Computed values

Crystal	Symmetry	System	Theory	Remark	Result
Cu adatom on Al-terminated D513 Cu2Al3(0001)	-	surface reconstructed within the as-cleaved cell, lowest-energy structure found	DFT-r2SCAN	not checked against measurements; this form of the face wouldn't be stable in equilibrium	Vineyard attempt frequency 13 THz; magnitude of the saddle's imaginary frequency 2.0 THz
the Si adatom on Si-terminated C54 TiSi2(011)	-	top atoms shifted to the lowest form found in the cut's own cell, with a the shortest axis and c the longest	DFT-r2SCAN	not checked against measurements; its lowest form is Si vacancy plus 2 × Si adatom; a lower path may exist; this form of the face wouldn't be stable in equilibrium	Vineyard attempt frequency (along [-100]) 110 THz; magnitude of the saddle's imaginary frequency (along [-100]) 2.9 THz
Re₂Al	I4/mmm, no. 139	Re_Al-V_Al pair	DFT-r2SCAN	not checked against measurements; uses lower magnetic states in which it wasn't relaxed; an unusually large prefactor, for which the harmonic approximation is untested	Vineyard attempt frequency (along c) 4300 THz
the Si adatom on Ru/Si-terminated CsCl-type RuSi(211)	-	ideal cut	DFT-r2SCAN	not checked against measurements; this ideal face wouldn't be stable in equilibrium	Vineyard attempt frequency (along [01-1]) 13 THz; magnitude of the saddle's imaginary frequency (along [01-1]) 0.8 THz
Si vacancy on Rh-terminated Pnma Rh2Si(100)	-	ideal surface with the energetically preferred termination	DFT-r2SCAN	not checked against measurements	Vineyard attempt frequency (along [010]) 25 THz; magnitude of the saddle's imaginary frequency (along [010]) 3.6 THz
vacant Al site at the Ca-terminated (311) surface of C15-phase Al₂Ca	-	ideal surface with the energetically preferred termination	DFT-r2SCAN	not checked against measurements; this ideal face wouldn't be stable in equilibrium	Vineyard attempt frequency (along [0-11]) 53 THz; magnitude of the saddle's imaginary frequency (along [0-11]) 3.8 THz
Si adatom on the Pd-terminated (101̄1) surface of Fe₂P-type Pd₂Si	-	ideal surface with the energetically preferred termination	DFT-r2SCAN	not checked against measurements; the vibrations may not be converged with the k-points; the crystal distorts easily, so it may depend on the cell; may be far off, as the crystal is nearly unstable; the path runs obliquely to this direction	Vineyard attempt frequency (along [010]) 5.6 THz
Al vacancy on Al/Au-terminated fluorite AuAl2(110)	-	surface reconstruction not considered	DFT-r2SCAN	not checked against measurements; this ideal face wouldn't be stable in equilibrium	Vineyard attempt frequency (across [-110]) 6.0 THz; magnitude of the saddle's imaginary frequency (across [-110]) 1.8 THz